Simulation summary

Crystal; System; Method; Remark; Result
As dangling bond (backed by two Ga and one In) with added OH near the interface of Al2O3 on In0.5Ga0.5As(110); 0.6 Å below interface 1 on the In0.5Ga0.5As side, top Al2O3/In0.5Ga0.5As(110) interface; HISS; "one site in one model; the defect moves or rebonds away from this site; the site was built around H, so may be tight; a lower structure may be missing; the passivant also bonds to other atoms; a nearby site is lower; a lower state of another sort isn't counted; not checked against measurements"; OH-radical binding energy (bound if >0), q = 0 before and after binding 3.06 eV
O vacancy with added OH near the interface of nitrided SiO2 on the polar faces of 4H-SiC; nitrided a-SiO2 on 4H-SiC(0001), Si face, interface 1, 0.9 Å into the SiO2; HISS; "one site in one model; a lower structure may be missing; not checked against measurements"; "OH-radical binding energy (bound if >0), q = +1 before and after binding 6.58 eV; OH-radical binding energy (bound if >0), q = 0 before and after binding 3.21 eV; binding energy (positive if bound) relative to a free OH radical (Fermi level at the VBM of 4H-SiC) 5.78 eV; binding energy (positive if bound) relative to a free OH radical (Fermi level at mid-gap of 4H-SiC) 5.09 eV; binding energy (positive if bound) relative to a free OH radical (Fermi level at the CBM of 4H-SiC) 3.55 eV"